Calculated properties

## RbAlCl4 in Pnma
r2SCAN meta-GGA results
density: 2.30 g/cm³
energy above competing phases: -113 meV/atom
cohesive energy: 3.64 eV/atom